Calculated properties

crystal  case  theory  remark  C 1s BE (vs. E_vac of the adsorbate-free surface, one-point calibration to experiment) [eV]
amorphous InGaZnO4 with 6.9 OH per nm²  C atom (in C6H16HfN2; bonded to 3 H and C; 2.7 Å above the adsorbate-free surface's top heavy atom) of the adsorbed product of the step O-H* + O-Hf(NEtMe)3* → (O)2Hf(NEtMe)2* + HNEtMe (earlier: Hf(NEtMe)4 binds at O-H and loses NEtMe as HNEtMe), coverage 0.86 per nm²  HSE06 ΔSCF on r2SCAN+rVV10 geometries  its lab check passed, but had no case like this; one small patch, and a learned potential made the glass; the surface is metastable, as it has a lower form; the product may have lower forms  290.43
clean β-Si3N4(0001) slab  C atom (in C8H21N2Si; bonded to 2 H, C and N; one of 4 alike) of reacted SiH2(NEt2)2 (split into C8H21N2Si (on N and Si) and H (on Si)), surface coverage 0.67 nm⁻²  HSE06 ΔSCF on r2SCAN+rVV10 geometries  its lab check passed, but had no case like this; the surface is metastable, as it has a lower form; other products may be lower  291.82